La2 Ru3 Si5 in P4/mnc by r2SCAN → N_5d(EF) of La in states/(eV·La atom) 0.42, N_4f(EF) of La in states/(eV·La atom) 0.084, N_4d(EF) of Ru in states/(eV·Ru atom) 0.55, N_3p(EF) of Si in states/(eV·Si atom) 0.21
Ba6RhAu in C2/m by r2SCAN+rVV10 → N_5d(EF) of Ba in states/(eV·Ba atom) 0.71, N_4d(EF) of Rh in states/(eV·Rh atom) 0.089, N_5d(EF) of Au in states/(eV·Au atom) 0.012
BaAu2Zn5 in Immm by r2SCAN → N_5d(EF) of Ba in states/(eV·Ba atom) 0.86, N_5d(EF) of Au in states/(eV·Au atom) 0.058, N_3d(EF) of Zn in states/(eV·Zn atom) 0.005
Ca5Pd4Ag in P4/mmm by r2SCAN → N_3d(EF) of Ca in states/(eV·Ca atom) 0.27, N_4d(EF) of Pd in states/(eV·Pd atom) 0.10, N_4d(EF) of Ag in states/(eV·Ag atom) 0.022
Ga2 La1 Pd1 in Cmmm by r2SCAN → N_5d(EF) of La in states/(eV·La atom) 0.76, N_4f(EF) of La in states/(eV·La atom) 0.074, N_4d(EF) of Pd in states/(eV·Pd atom) 0.21, N_4s(EF) of Ga in states/(eV·Ga atom) 0.023, N_4p(EF) of Ga in states/(eV·Ga atom) 0.47
Ga2 Sc5 Si1 in I4/mcm by r2SCAN → N_3d(EF) of Sc in states/(eV·Sc atom) 1.08, N_4s(EF) of Ga in states/(eV·Ga atom) 0.015, N_4p(EF) of Ga in states/(eV·Ga atom) 0.22, N_3p(EF) of Si in states/(eV·Si atom) 0.061
Ce3Nd4PmN8 in R-3m by r2SCAN → N_5d(EF) of Ce in states/(eV·Ce atom) 0.20, N_4f(EF) of Ce in states/(eV·Ce atom) 1.82, N_5d(EF) of Nd in states/(eV·Nd atom) 0.30, N_5d(EF) of Pm in states/(eV·Pm atom) 0.18, N_2p(EF) of N in states/(eV·N atom) 0.043
Al2 Pt2 Y1 in P4/nmm by r2SCAN → N_4d(EF) of Y in states/(eV·Y atom) 0.96, N_5d(EF) of Pt in states/(eV·Pt atom) 0.25, N_3p(EF) of Al in states/(eV·Al atom) 0.58
Ba1 Ga2 Rh3 in P6/mmm by r2SCAN → N_5d(EF) of Ba in states/(eV·Ba atom) 0.18, N_4d(EF) of Rh in states/(eV·Rh atom) 0.45, N_4s(EF) of Ga in states/(eV·Ga atom) 0.040, N_4p(EF) of Ga in states/(eV·Ga atom) 0.24
Ga7 Mg3 in C2/m by r2SCAN → N_4s(EF) of Ga in states/(eV·Ga atom) 0.11, N_4p(EF) of Ga in states/(eV·Ga atom) 0.30
Au1 Mg3 Pd4 in Pmmm by r2SCAN → N_4d(EF) of Pd in states/(eV·Pd atom) 0.10, N_5d(EF) of Au in states/(eV·Au atom) 0.058
Mo1 Ti1 Zn6 in P4/mmm by r2SCAN → N_3d(EF) of Ti in states/(eV·Ti atom) 1.61, N_4d(EF) of Mo in states/(eV·Mo atom) 0.55, N_3d(EF) of Zn in states/(eV·Zn atom) 0.011
Ag1 Au15 Mg4 in P4/mmm by r2SCAN → N_4d(EF) of Ag in states/(eV·Ag atom) 0.030, N_5d(EF) of Au in states/(eV·Au atom) 0.083
O8 Rh1 Sr1 V2 in P-3m1 by r2SCAN → N_4d(EF) of Sr in states/(eV·Sr atom) 0.029, N_4d(EF) of Rh in states/(eV·Rh atom) 2.05, N_3d(EF) of V in states/(eV·V atom) 0.090, N_2p(EF) of O in states/(eV·O atom) 0.24
Ag8 Cu1 in P-31m by r2SCAN → N_3d(EF) of Cu in states/(eV·Cu atom) 0.077, N_4d(EF) of Ag in states/(eV·Ag atom) 0.037
Ge3 Ta1 Ti4 in I4/mcm by r2SCAN → N_3d(EF) of Ti in states/(eV·Ti atom) 0.95, N_5d(EF) of Ta in states/(eV·Ta atom) 0.91, N_4s(EF) of Ge in states/(eV·Ge atom) 0.007, N_4p(EF) of Ge in states/(eV·Ge atom) 0.097
Co1 Sc1 Ti1 in P4/nmm by r2SCAN → N_3d(EF) of Sc in states/(eV·Sc atom) 1.41, N_3d(EF) of Ti in states/(eV·Ti atom) 1.23, N_3d(EF) of Co in states/(eV·Co atom) 0.67
quadruple perovskite NaMn7O12 in Im-3 by r2SCAN+U → N_3d(EF) of Mn in states/(eV·Mn atom) 0.29, N_2p(EF) of O in states/(eV·O atom) 0.11
C12 Co8 La21 Sn7 in Fm-3m by r2SCAN → N_5d(EF) of La in states/(eV·La atom) 0.57, N_4f(EF) of La in states/(eV·La atom) 0.072, N_3d(EF) of Co in states/(eV·Co atom) 0.62, N_5s(EF) of Sn in states/(eV·Sn atom) 0.007, N_5p(EF) of Sn in states/(eV·Sn atom) 0.25, N_2p(EF) of C in states/(eV·C atom) 0.19
Ru4 Sc3 Ti1 in R-3m by r2SCAN → N_3d(EF) of Sc in states/(eV·Sc atom) 0.46, N_3d(EF) of Ti in states/(eV·Ti atom) 0.59, N_4d(EF) of Ru in states/(eV·Ru atom) 0.53
Ba3In8Bi3 in Immm by r2SCAN+rVV10 → N_5d(EF) of Ba in states/(eV·Ba atom) 0.29, N_5s(EF) of In in states/(eV·In atom) 0.053, N_5p(EF) of In in states/(eV·In atom) 0.21, N_6s(EF) of Bi in states/(eV·Bi atom) 0.046, N_6p(EF) of Bi in states/(eV·Bi atom) 0.41
Ru5 V1 Zr4 in P4/mmm by r2SCAN → N_4d(EF) of Zr in states/(eV·Zr atom) 0.24, N_3d(EF) of V in states/(eV·V atom) 0.78, N_4d(EF) of Ru in states/(eV·Ru atom) 0.28
Bi2 Hf3 Pt1 Zr3 in P-62m by r2SCAN → N_5d(EF) of Hf in states/(eV·Hf atom) 0.65, N_4d(EF) of Zr in states/(eV·Zr atom) 0.80, N_5d(EF) of Pt in states/(eV·Pt atom) 0.19, N_6s(EF) of Bi in states/(eV·Bi atom) 0.005, N_6p(EF) of Bi in states/(eV·Bi atom) 0.045
NbVP in Pnma by r2SCAN → N_4d(EF) of Nb in states/(eV·Nb atom) 0.66, N_3d(EF) of V in states/(eV·V atom) 0.97, N_3p(EF) of P in states/(eV·P atom) 0.076
Al1 Ni2 Sr1 in P63/mmc by r2SCAN → N_4d(EF) of Sr in states/(eV·Sr atom) 0.31, N_3d(EF) of Ni in states/(eV·Ni atom) 0.56, N_3p(EF) of Al in states/(eV·Al atom) 0.51
InGa6Sn2 in C2/m by r2SCAN → N_5s(EF) of In in states/(eV·In atom) 0.16, N_5p(EF) of In in states/(eV·In atom) 0.26, N_4s(EF) of Ga in states/(eV·Ga atom) 0.078, N_4p(EF) of Ga in states/(eV·Ga atom) 0.24, N_5s(EF) of Sn in states/(eV·Sn atom) 0.071, N_5p(EF) of Sn in states/(eV·Sn atom) 0.33
Cu5 Pt6 Si1 in Cmmm by r2SCAN → N_5d(EF) of Pt in states/(eV·Pt atom) 0.33, N_3d(EF) of Cu in states/(eV·Cu atom) 0.19, N_3p(EF) of Si in states/(eV·Si atom) 0.20
Ga3 Ni1 Y1 in Pnma by r2SCAN → N_4d(EF) of Y in states/(eV·Y atom) 0.54, N_3d(EF) of Ni in states/(eV·Ni atom) 0.35, N_4s(EF) of Ga in states/(eV·Ga atom) 0.030, N_4p(EF) of Ga in states/(eV·Ga atom) 0.21
3R-Nb2CS2 by r2SCAN+rVV10 → N_4d(EF) of Nb in states/(eV·Nb atom) 0.42, N_2p(EF) of C in states/(eV·C atom) 0.14, N_3p(EF) of S in states/(eV·S atom) 0.28
Al3 Ba4 F4 O20 P4 Ti1 in P-1 by r2SCAN → N_5d(EF) of Ba in states/(eV·Ba atom) 0.005, N_3p(EF) of Al in states/(eV·Al atom) 0.005, N_3d(EF) of Ti in states/(eV·Ti atom) 0.12, N_3p(EF) of P in states/(eV·P atom) 0.002, N_2p(EF) of O in states/(eV·O atom) 0.12, N_2p(EF) of F in states/(eV·F atom) 0.016
Ba3 In3 Rh2 in Cmcm by r2SCAN → N_5d(EF) of Ba in states/(eV·Ba atom) 0.55, N_4d(EF) of Rh in states/(eV·Rh atom) 0.57, N_5s(EF) of In in states/(eV·In atom) 0.042, N_5p(EF) of In in states/(eV·In atom) 0.72
Al2 Sc1 in P63/mmc by r2SCAN → N_3d(EF) of Sc in states/(eV·Sc atom) 1.03, N_3p(EF) of Al in states/(eV·Al atom) 0.23